Calculated properties

C6H6O2S [P21/c] by r²SCAN+rVV10 -> n(S 3p) per atom summed over filled states 4.4, barycentre of the filled part of the S 3p band referenced to the valence band edge Ev -1.37 eV
LaZn12 [I4/mmm] by r2SCAN -> real dielectric function ε1(633 nm) -12, ε2 at 633 nm 45
KLiMn(CO3)(PO4) [P21] by r²SCAN+U -> E_above_hull 14 meV/atom, density ρ 2.64 g/cm3
YPt8 [I4/mmm] by r2SCAN (remark: metallic, and in good metals electrons carry most of the heat) -> bulk-to-shear modulus ratio 2.98, longitudinal wave speed cL 4.17 km/s, transverse speed of sound 2.01 km/s, mean acoustic wave velocity 2.26 km/s, θ_Debye 266 K, minimum lattice thermal conductivity κ_min 0.71 W m-1 K-1
Ba2Ca2BiAsO [I4mm] by r²SCAN+rVV10 -> C11 90.8 GPa, C12 33.9 GPa, C13 22.4 GPa, C33 76.2 GPa, C44 22.2 GPa, C66 54.2 GPa
Rb2ZrSi2O7 [P21/m] by r²SCAN shifted to the HSE06 gap -> n(589 nm) at 29° from the a axis 1.69, refractive index at 589 nm for light polarized along b 1.72, n at 589 nm along the indicatrix axis 47° from the crystallographic c axis 1.73
Ti6Ge2As [P-62m] by r2SCAN -> electronic density of states at the Fermi level N(EF) 0.36 per eV per atom
V4W3Mo4 [I4/mmm] by r2SCAN -> Fermi-level DOS including spin-orbit effects 0.56 per eV per atom